Simulation summary

[PBEsol] In6Bi2SbSe3 (C2/m) (remark: doubtful: the cell and its end members may not have kept one structure): energy of mixing from In2SbSe and In2BiSe in the P4/mmm structure = -0.011 meV/atom
[PET-MAD-S 1.6 (machine-learned potential)] In6BiSb2Se3 (C2/m) (remark: doubtful: the cell and its end members may not have kept one structure): energy of mixing from In2SbSe and In2BiSe in the P4/mmm structure = 0.028 meV/atom